binary-encounter-Bethe (BEB) theory on Hartree-Fock orbitals with an ωB97M-V threshold gives gaseous TaO(OMe)2 (name: dimethoxooxotantalum) (remark: not checked against measurements; Hartree-Fock's electronic state may differ from DFT's) a total ionisation cross section σ<sub>ion</sub> for 50 eV electrons of 12.4 Å², a total ionisation cross section σ<sub>ion</sub> for 70 eV electrons of 13.6 Å², a total ionisation cross section σ<sub>ion</sub> for 100 eV electrons of 13.7 Å², a total ionisation cross section σ<sub>ion</sub> for 200 eV electrons of 11.4 Å², a total ionisation cross section σ<sub>ion</sub> for 500 eV electrons of 6.99 Å² and a total ionisation cross section σ<sub>ion</sub> for 1000 eV electrons of 4.31 Å². binary-encounter-Bethe (BEB) theory on Hartree-Fock orbitals with an ωB97M-V threshold predicts that gaseous Zn(NiPr2) (name: (diisopropylamido)zinc) (remark: not checked against measurements) has a total ionisation cross section σ<sub>ion</sub> for 50 eV electrons of 19.6 Å², a total ionisation cross section σ<sub>ion</sub> for 70 eV electrons of 20.9 Å², a total ionisation cross section σ<sub>ion</sub> for 100 eV electrons of 20.5 Å², a total ionisation cross section σ<sub>ion</sub> for 200 eV electrons of 16.6 Å², a total ionisation cross section σ<sub>ion</sub> for 500 eV electrons of 10.0 Å² and a total ionisation cross section σ<sub>ion</sub> for 1000 eV electrons of 6.20 Å². binary-encounter-Bethe (BEB) theory on Hartree-Fock orbitals with an ωB97M-V threshold gives gaseous MoOCl(NMe2) (name: chloro(dimethylamido)oxomolybdenum) (remark: not checked against measurements; Hartree-Fock's electronic state may differ from DFT's; a ground state's spin is unsure) a total ionisation cross section σ<sub>ion</sub> for 50 eV electrons of 14.4 Å², a total ionisation cross section σ<sub>ion</sub> for 70 eV electrons of 15.6 Å², a total ionisation cross section σ<sub>ion</sub> for 100 eV electrons of 15.4 Å², a total ionisation cross section σ<sub>ion</sub> for 200 eV electrons of 12.6 Å², a total ionisation cross section σ<sub>ion</sub> for 500 eV electrons of 7.52 Å² and a total ionisation cross section σ<sub>ion</sub> for 1000 eV electrons of 4.59 Å². binary-encounter-Bethe (BEB) theory on Hartree-Fock orbitals with an ωB97M-V threshold gives gaseous Mo(dmae)2 (name: bis(2-dimethylaminoethoxo)molybdenum) (remark: not checked against measurements; Hartree-Fock's electronic state may differ from DFT's; a ground state's spin is unsure) a total ionisation cross section σ<sub>ion</sub> for 50 eV electrons of 31.2 Å², a total ionisation cross section σ<sub>ion</sub> for 70 eV electrons of 33.6 Å², a total ionisation cross section σ<sub>ion</sub> for 100 eV electrons of 33.3 Å², a total ionisation cross section σ<sub>ion</sub> for 200 eV electrons of 27.0 Å², a total ionisation cross section σ<sub>ion</sub> for 500 eV electrons of 16.1 Å² and a total ionisation cross section σ<sub>ion</sub> for 1000 eV electrons of 9.82 Å². binary-encounter-Bethe (BEB) theory on Hartree-Fock orbitals with an ωB97M-V threshold predicts that gaseous Zr(SH)2 (name: bis(sulfanyl)zirconium) (remark: not checked against measurements; Hartree-Fock's electronic state may differ from DFT's; a ground state's spin is unsure) has a total ionisation cross section σ<sub>ion</sub> for 50 eV electrons of 13.3 Å², a total ionisation cross section σ<sub>ion</sub> for 70 eV electrons of 13.3 Å², a total ionisation cross section σ<sub>ion</sub> for 100 eV electrons of 12.4 Å², a total ionisation cross section σ<sub>ion</sub> for 200 eV electrons of 9.24 Å², a total ionisation cross section σ<sub>ion</sub> for 500 eV electrons of 5.19 Å² and a total ionisation cross section σ<sub>ion</sub> for 1000 eV electrons of 3.09 Å². binary-encounter-Bethe (BEB) theory on Hartree-Fock orbitals with an ωB97M-V threshold predicts that gaseous ZrO(OH) (name: hydroxooxozirconium) (remark: not checked against measurements; Hartree-Fock's electronic state may differ from DFT's) has a total ionisation cross section σ<sub>ion</sub> for 50 eV electrons of 7.42 Å², a total ionisation cross section σ<sub>ion</sub> for 70 eV electrons of 7.84 Å², a total ionisation cross section σ<sub>ion</sub> for 100 eV electrons of 7.74 Å², a total ionisation cross section σ<sub>ion</sub> for 200 eV electrons of 6.35 Å², a total ionisation cross section σ<sub>ion</sub> for 500 eV electrons of 3.87 Å² and a total ionisation cross section σ<sub>ion</sub> for 1000 eV electrons of 2.38 Å². binary-encounter-Bethe (BEB) theory on Hartree-Fock orbitals with an ωB97M-V threshold gives gaseous Ru(acac)2 (name: bis(acetylacetonato)ruthenium) (remark: not checked against measurements; Hartree-Fock's electronic state may differ from DFT's) a total ionisation cross section σ<sub>ion</sub> for 50 eV electrons of 29.8 Å², a total ionisation cross section σ<sub>ion</sub> for 70 eV electrons of 32.4 Å², a total ionisation cross section σ<sub>ion</sub> for 100 eV electrons of 32.4 Å², a total ionisation cross section σ<sub>ion</sub> for 200 eV electrons of 26.7 Å², a total ionisation cross section σ<sub>ion</sub> for 500 eV electrons of 16.2 Å² and a total ionisation cross section σ<sub>ion</sub> for 1000 eV electrons of 9.93 Å². binary-encounter-Bethe (BEB) theory on Hartree-Fock orbitals with an ωB97M-V threshold predicts that gaseous SrCp (name: (cyclopentadienyl)strontium) (remark: not checked against measurements) has a total ionisation cross section σ<sub>ion</sub> for 50 eV electrons of 16.3 Å², a total ionisation cross section σ<sub>ion</sub> for 70 eV electrons of 16.1 Å², a total ionisation cross section σ<sub>ion</sub> for 100 eV electrons of 14.9 Å², a total ionisation cross section σ<sub>ion</sub> for 200 eV electrons of 11.1 Å², a total ionisation cross section σ<sub>ion</sub> for 500 eV electrons of 6.24 Å² and a total ionisation cross section σ<sub>ion</sub> for 1000 eV electrons of 3.73 Å². binary-encounter-Bethe (BEB) theory on Hartree-Fock orbitals with an ωB97M-V threshold predicts that gaseous Cr(PF3) (name: (trifluorophosphine)chromium) (remark: not checked against measurements; Hartree-Fock's electronic state may differ from DFT's) has a total ionisation cross section σ<sub>ion</sub> for 50 eV electrons of 8.30 Å², a total ionisation cross section σ<sub>ion</sub> for 70 eV electrons of 9.04 Å², a total ionisation cross section σ<sub>ion</sub> for 100 eV electrons of 9.21 Å², a total ionisation cross section σ<sub>ion</sub> for 200 eV electrons of 8.07 Å², a total ionisation cross section σ<sub>ion</sub> for 500 eV electrons of 5.23 Å² and a total ionisation cross section σ<sub>ion</sub> for 1000 eV electrons of 3.32 Å². binary-encounter-Bethe (BEB) theory on Hartree-Fock orbitals with an ωB97M-V threshold gives gaseous SiH3(NsBu2) (name: (di-sec-butylamino)silane (DSBAS)) (remark: not checked against measurements) a total ionisation cross section σ<sub>ion</sub> for 50 eV electrons of 25.3 Å², a total ionisation cross section σ<sub>ion</sub> for 70 eV electrons of 27.0 Å², a total ionisation cross section σ<sub>ion</sub> for 100 eV electrons of 26.2 Å², a total ionisation cross section σ<sub>ion</sub> for 200 eV electrons of 20.7 Å², a total ionisation cross section σ<sub>ion</sub> for 500 eV electrons of 12.1 Å² and a total ionisation cross section σ<sub>ion</sub> for 1000 eV electrons of 7.29 Å². binary-encounter-Bethe (BEB) theory on Hartree-Fock orbitals with an ωB97M-V threshold gives gaseous Ru(chd) (name: (1,3-cyclohexadiene)ruthenium) (remark: not checked against measurements; Hartree-Fock's electronic state may differ from DFT's) a total ionisation cross section σ<sub>ion</sub> for 50 eV electrons of 21.6 Å², a total ionisation cross section σ<sub>ion</sub> for 70 eV electrons of 22.4 Å², a total ionisation cross section σ<sub>ion</sub> for 100 eV electrons of 21.6 Å², a total ionisation cross section σ<sub>ion</sub> for 200 eV electrons of 17.1 Å², a total ionisation cross section σ<sub>ion</sub> for 500 eV electrons of 9.98 Å² and a total ionisation cross section σ<sub>ion</sub> for 1000 eV electrons of 6.04 Å². binary-encounter-Bethe (BEB) theory on Hartree-Fock orbitals with an ωB97M-V threshold predicts that gaseous SrI (name: strontium monoiodide) (remark: not checked against measurements) has a total ionisation cross section σ<sub>ion</sub> for 50 eV electrons of 11.7 Å², a total ionisation cross section σ<sub>ion</sub> for 70 eV electrons of 10.7 Å², a total ionisation cross section σ<sub>ion</sub> for 100 eV electrons of 9.27 Å², a total ionisation cross section σ<sub>ion</sub> for 200 eV electrons of 6.28 Å², a total ionisation cross section σ<sub>ion</sub> for 500 eV electrons of 3.27 Å² and a total ionisation cross section σ<sub>ion</sub> for 1000 eV electrons of 1.89 Å².